Simulation summary

We ran HSE06-D3(BJ)//r2SCAN+rVV10 on the reaction Mo(PhEt)2 → Mo(PhEt)* + PhEt (Mo(PhEt)2 = bis(ethylbenzene)molybdenum) on amorphous HfO2 surface bearing 6.7 OH groups per nm² (A = 1.19 nm² per cell) (remark: r2SCAN+rVV10 missed its lab check on barriers; a lower path may exist; an approximate top, which may be no true saddle; crowded by its periodic images; its electronic state is in doubt; one patch of a glass that a learned potential made; the saddle covers only part of the step) and found that its barrier height measured from the adsorbed state is 2.17 eV and its transition-state energy relative to the separated reactants is 0.52 eV.